Simulation summary

| compound | symmetry | case | functional | result |
|---|---|---|---|---|
| MnNi6As | P4/mmm | - | r²SCAN+rVV10 | width of the photon-energy interval showing hyperbolic behaviour 0.00 eV; metric chroma (C*) 7; lightness in CIE L*a*b* colour space 84; CIE a* -3; b* (yellowness/blueness) 6; smallest principal plasma frequency ħω_p 4.17 eV |
| CuGeO3 | P21/c | - | Boltzmann equation in r²SCAN+U | coherence fraction κC/κL at 300 K (r2SCAN+U, BTE) 4.00 %; mean relative phonon linewidth at 300 K (BTE, r2SCAN+U) 1.20 % |
| Ba4SI3 | R-3m | - | DFT (r2SCAN) | K0 27 GPa |
| MgCd2Te3 | Cc | bands: r2scan, direction: fastest, kelvin: 300, field: 100, length: 50 | Monte Carlo on r²SCAN's valleys | maximum electron drift velocity 1.38 10⁷ cm/s; electric field to reach 90% of the maximum electron drift velocity 19 kV/cm; electric field at peak electron drift velocity 24 kV/cm; percentage fall in electron velocity from its maximum on doubling the field 33 %; electron vd (100 kV/cm) 0.63 10⁷ cm/s; average electron energy at 100 kV/cm 0.855 eV |